Computed values

ordered Ba0.5Sr0.5Al4 (No. 123) was studied in DFT (r2SCAN), where its theoretical density equals 3.19 g/cm^3, its signed distance to the hull of all other phases (positive above) equals 3 meV per atom, its cohesive energy equals 3.52 eV/atom and its total DOS at the Fermi energy equals 0.25 per eV per atom.

CsGa2I7 (No. 5) was studied in r²SCAN+rVV10, where its theoretical density equals 4.57 g/cm^3, its signed distance to the hull of all other phases (positive above) equals 1 meV per atom and its cohesive energy equals 2.54 eV/atom.

Within DFT (r2SCAN), Ca10V6O25 (P-6) is found to have a theoretical density of 3.13 g/cm^3, a signed distance to the hull of all other phases (positive above) of -11 meV per atom and a cohesive energy of 6.02 eV/atom.

Within r²SCAN+rVV10, CsSrPSeS3 (No. 62) is found to have a theoretical density of 3.50 g/cm^3, a signed distance to the hull of all other phases (positive above) of 4 meV per atom and a cohesive energy of 3.96 eV/atom.